Compound  System  Theory  Remark  Interatomic C–C distance at the TS for a bond that breaks [Å]  Lower bound for the imaginary normal-mode frequency of the first-order saddle point [cm-1]
bare Pt(111) surface  reaction C4H7O* → C3H7* + CO* at a full inhibitor layer of butanal (bound by butanal → C4H7O* + ½ H2; 5.4 per nm²), 1.67 nm² cell  r2SCAN+rVV10  the reference surface relaxed to a lower form  2.02  649